Within HSE06, cubic LiNbRuSi (No. 216) is found to have a formation enthalpy of -0.7 eV per atom.